Calculated properties

RbBiBe2F8 (R32) was studied in r2SCAN shifted to the HSE06 gap+SOC, where its long-wavelength refractive index equals 1.51, its high-frequency dielectric constant equals 2.28, its real part of the complex refractive index at 589 nm equals 1.52, its optical birefringence (λ → ∞) equals 0.016, its optical birefringence at 589 nm equals 0.016 and its ν_d equals 46. Within r2SCAN+U shifted to the HSE06 gap, trigonal SnVSbO₆ (P3̄1c, no. 163) is found to have a long-wavelength refractive index of 2.06, a high-frequency dielectric constant of 4.26, a real part of the complex refractive index at 589 nm of 2.13, an optical birefringence (λ → ∞) of 0.128, an optical birefringence at 589 nm of 0.153 and a direct absorption edge (α = 1 μm⁻¹) of 2.89 eV. monoclinic Ca₃BiP (P2₁/m, no. 11) was studied in r2SCAN+rVV10 shifted to the HSE06 gap, where its long-wavelength refractive index equals 2.98, its high-frequency dielectric constant equals 8.87, its real part of the complex refractive index at 589 nm equals 3.70, its optical birefringence (λ → ∞) equals 0.103, its optical birefringence at 589 nm equals 0.839 and its direct absorption edge (α = 1 μm⁻¹) equals 1.24 eV. monoclinic Na(H₂S)(SeH) (C2/m, no. 12) was studied in r2SCAN+rVV10 shifted to the HSE06 gap, where its long-wavelength refractive index equals 1.67, its high-frequency dielectric constant equals 2.78, its real part of the complex refractive index at 589 nm equals 1.71, its optical birefringence (λ → ∞) equals 0.170, its optical birefringence at 589 nm equals 0.202 and its ν_d equals 20. Within r2SCAN+U shifted to the HSE06 gap, Sr2GaUO6 (P21/c) is found to have a long-wavelength refractive index of 1.98, a high-frequency dielectric constant of 3.91, a real part of the complex refractive index at 589 nm of 2.01, an optical birefringence (λ → ∞) of 0.012, an optical birefringence at 589 nm of 0.013 and a ν_d of 40. Within r2SCAN+rVV10 shifted to the HSE06 gap, monoclinic Tl₂UPu₂S₆ (C2/m, no. 12) is found to have a long-wavelength refractive index of 2.55, a high-frequency dielectric constant of 6.51, a real part of the complex refractive index at 589 nm of 3.36, an optical birefringence (λ → ∞) of 0.398, an optical birefringence at 589 nm of 1.560 and a direct absorption edge (α = 1 μm⁻¹) of 2.07 eV. Within r2SCAN shifted to the HSE06 gap, monoclinic Mg₂ZnN₂ (C2/m, no. 12) is found to have a long-wavelength refractive index of 2.23, a high-frequency dielectric constant of 4.96, a real part of the complex refractive index at 589 nm of 2.38, an optical birefringence (λ → ∞) of 0.295, an optical birefringence at 589 nm of 0.379 and a direct absorption edge (α = 1 μm⁻¹) of 1.76 eV. tetragonal YAg₅Cl₈ (I4̄, no. 82) was studied in r2SCAN shifted to the HSE06 gap, where its long-wavelength refractive index equals 1.99, its high-frequency dielectric constant equals 3.97, its real part of the complex refractive index at 589 nm equals 2.04, its optical birefringence (λ → ∞) equals 0.014, its optical birefringence at 589 nm equals 0.016 and its ν_d equals 29. Within r2SCAN shifted to the HSE06 gap, GeIrSe (P21) is found to have a long-wavelength refractive index of 3.97, a high-frequency dielectric constant of 15.7, a real part of the complex refractive index at 589 nm of 4.57, an optical birefringence (λ → ∞) of 0.156, an optical birefringence at 589 nm of 0.315 and a direct absorption edge (α = 1 μm⁻¹) of 1.55 eV. cubic Cu₃WO₆ (Pa3̄, no. 205) was studied in r2SCAN shifted to the HSE06 gap, where its long-wavelength refractive index equals 2.23, its high-frequency dielectric constant equals 4.97, its real part of the complex refractive index at 589 nm equals 2.34, its ν_d equals 13, its direct absorption edge (α = 1 μm⁻¹) equals 3.51 eV and its calculated optical absorption onset relative to E_g equals 0.00 eV. Within r2SCAN+rVV10 shifted to the HSE06 gap, monoclinic YZnCl₅ (C2/c, no. 15) is found to have a long-wavelength refractive index of 1.77, a high-frequency dielectric constant of 3.12, a real part of the complex refractive index at 589 nm of 1.80, an optical birefringence (λ → ∞) of 0.032, an optical birefringence at 589 nm of 0.035 and a ν_d of 38. Within r2SCAN+rVV10 shifted to the HSE06 gap, orthorhombic BaYAuSe₃ (Cmcm, no. 63) is found to have a long-wavelength refractive index of 2.70, a high-frequency dielectric constant of 7.27, a real part of the complex refractive index at 589 nm of 2.98, an optical birefringence (λ → ∞) of 0.070, an optical birefringence at 589 nm of 0.123 and a direct absorption edge (α = 1 μm⁻¹) of 2.27 eV.